antipolar orthorhombic Pbca Hf$_{0.5}$Zr$_{0.5}$O$_{2}$ with a strontium cation fraction of 6.25% and a compensating oxygen-vacancy concentration of 3.12% of O sites, film constrained in plane to the (111) net of the polar phase, biaxially strained by 0%, own lowest-energy orientation, alloy modeled by one Hf$_{15}$Zr$_{15}$Sr$_{2}$O$_{62}$ SQS by DFT (PBEsol) (remark: not checked against measurements) -> shortest edge of the pseudocubic cell 5.019 Å, middle edge of the pseudocubic cell 5.111 Å, longest edge of the pseudocubic cell 5.265 Å
polar orthorhombic (Pca21) ZrO2 with Ba on 6.25% of the cation sites and compensating vacancies on 3.12% of the O sites, clamped to the polar phase's (001) plane at +2% biaxial strain, in its own lowest orientation, one quasi-random Zr30Ba2O62 cell by r2SCAN+rVV10 (remark: not checked against measurements) -> shortest edge of the pseudocubic cell 5.014 Å, middle edge of the pseudocubic cell 5.157 Å, longest edge of the pseudocubic cell 5.422 Å
polar orthorhombic (Pca21) ZrO$_{2}$ with Al on 6.25% of the cation sites and Ta on 6.25% of the cation sites, film constrained in plane to the (001) net of the polar phase, biaxially strained by -2%, own lowest-energy orientation, alloy modeled by one Zr$_{28}$Al$_{2}$Ta$_{2}$O$_{64}$ SQS by DFT (PBEsol) (remark: not checked against measurements) -> shortest edge of the pseudocubic cell 4.912 Å, middle edge of the pseudocubic cell 5.152 Å, longest edge of the pseudocubic cell 5.269 Å
ZrO$_{2}$, tetragonal, S.G. P42/nmc, cation sites 3.12% Si and 3.12% Sn, 0 GPa, Zr$_{30}$SiSnO$_{64}$ quasirandom supercell, single configuration by r2SCAN+rVV10 (remark: not checked against measurements) -> shortest edge of the pseudocubic cell 5.074 Å, middle edge of the pseudocubic cell 5.075 Å, longest edge of the pseudocubic cell 5.210 Å